According to r²SCAN, Cd2UO5 (C2/c) has an electrons per atom (filled shells, O 2p) of 4.8 and a band centre from the valence band top (filled shells, O 2p) of -2.02 eV.

At the r²SCAN level, SrNi12B6 (R-3m) shows a bulk modulus of 187 GPa.

At the r²SCAN level, TaMo3 (P21/m) shows a mean Bader basin volume (Ta) of 15.1 Å³ and a mean Bader basin volume (Mo) of 16.5 Å³.

According to r2SCAN+rVV10, Cs6PaO6 (R-3) has a volume of 24.6 Å³ per atom.

According to r2SCAN+U, A-site-ordered perovskite YCu3Co4O12 has a mean Bader charge (Y) of 2.26 e, a mean Bader charge (Cu) of 1.31 e, a mean Bader charge (Co) of 1.56 e and a mean Bader charge (O) of -1.04 e.

According to r²SCAN, TiNb2O7 (Cm) has a distance to the next valence band of 0.04 eV.

According to r²SCAN, EuRu4B4 (I4_1/acd) has a net magnetic moment of 0.63 μB per atom.

At the r2SCAN+U+rVV10 level, RbTlWCl6 (P-31c) shows a mean electron effective mass of 5.20 electron masses.

According to r2SCAN+rVV10 shifted to the HSE06 gap, KNaYCl5 (C2/c) has a refractive index at long wavelengths of 1.62, an electronic permittivity of 2.62, a refractive index at 589 nm of 1.64, a birefringence at long wavelengths of 0.021, a birefringence at 589 nm of 0.022 and a Abbe number of 42.

At the r²SCAN level, Sc3RhN (Cmcm) shows a calculated band gap of 0.00 eV.

According to r²SCAN, PrCdGa (P-62m) has a field gradient Vzz (Cd) of -3.61 ×10²¹ V/m² and a field gradient's asymmetry (Cd) of 0.71.

According to r²SCAN, Sr2Pt4ZnGe3 (P-4m2) has a plasma frequency of 4.47 eV, a rms Fermi velocity of 5.38 ×10⁵ m/s, a resistivity times mean free path of 14.0 ×10⁻¹⁶ Ω m², a lowest plasma frequency of 3.57 eV, a highest plasma frequency of 4.85 eV and a resistivity times mean free path along best axis of 11.9 ×10⁻¹⁶ Ω m².

According to r2SCAN+rVV10, Cs2NaAs (P63/mmc) has a bulk over shear modulus of 1.73, a longitudinal sound speed of 2.57 km/s, a transverse sound speed of 1.47 km/s, a mean sound speed of 1.63 km/s, a Debye temperature of 143 K and a minimum lattice thermal conductivity of 0.27 W/(m K).

According to r2SCAN shifted to the HSE06 gap, K2PtH6 (Fm-3m) has a refractive index at long wavelengths of 1.73, an electronic permittivity of 3.00, a refractive index at 589 nm of 1.77, a Abbe number of 27, an onset of direct absorption at 1 per μm of 5.17 eV and a calculated onset above band gap of 0.13 eV.

According to r²SCAN, WMoRuIr (Pmmm) has a nearest neighbours (Mo–Ru) of 2.74 Å and a nearest neighbours (W–Ir) of 2.74 Å.

According to r²SCAN, rhombohedral LiTi2(PO4)3 has an electrons per atom (filled shells, Ti 3d) of 1.9, a band centre from the valence band top (filled shells, Ti 3d) of -4.11 eV, an electrons per atom (filled shells, P 3p) of 1.0, a band centre from the valence band top (filled shells, P 3p) of -5.36 eV, an electrons per atom (filled shells, O 2p) of 5.0 and a band centre from the valence band top (filled shells, O 2p) of -3.05 eV.